TaRh₂ [Pnma, no. 62] by PET-OMat-S (machine-learned potential) → volume per atom 15.3 Å³ per atom
Ag₄In₃ [I4/mmm, no. 139], P = 5 GPa by SOGGA → volume per atom 18.1 Å³ per atom
TaNb5N6 [Amm2] by PET-OMat-S (machine-learned potential) → volume per atom 11.1 Å³ per atom
Ce₂GeCl₂ [P3̄m1, no. 164], P = 4 GPa by r2SCAN+D3(BJ) → volume per atom 25.2 Å³ per atom
Zn₂AuAl [P4/mmm, no. 123] by MACE-MPA-0 (machine-learned potential) → volume per atom 16.0 Å³ per atom
Au8Zn2Mg [C2/m] by SOGGA11 → volume per atom 16.9 Å³ per atom
In₃BP₄ [Imm2, no. 44], biaxial ε_∥ = +1.2%, (001) plane by r2SCAN → volume per atom 23.2 Å³ per atom
Cr₄SnS₈ [F4̄3m, no. 216], FM configuration by r2SCAN-L → volume per atom 19.9 Å³ per atom
Hf₆CrSn₂ [P6̄2m, no. 189], biaxial ε_∥ = +3.6%, (101̄0) plane by LDA → volume per atom 20.5 Å³ per atom
Lu₂CS [R3̄m, no. 166] by PET-MAD-S 1.6 (machine-learned potential) → volume per atom 17.2 Å³ per atom
ZrNbCu₂Sn₄ [Cm, no. 8] by PBEsol → volume per atom 18.9 Å³ per atom
SrCaMgPAs [Cmc2₁, no. 36], biaxial ε_∥ = +3.6%, (100) plane by PET-OMAD-S+D3(BJ) (machine-learned potential) → volume per atom 25.1 Å³ per atom
PuF₃ [P6₃/mmc, no. 194], uniaxially strained by +2.4% along [112̄0] by PET-OMat-S (machine-learned potential) → volume per atom 13.6 Å³ per atom
La3RuSn [Pm-3m], at 4 GPa by PET-OMat-S (machine-learned potential) → volume per atom 30.2 Å³ per atom
CdPb₃Se₂Te₂ [R3m, no. 160] by SCAN → volume per atom 29.9 Å³ per atom
MnPd₈ [I4/mmm, no. 139], AFM stacking of FM (110) layers by HSE06 → volume per atom 15.0 Å³ per atom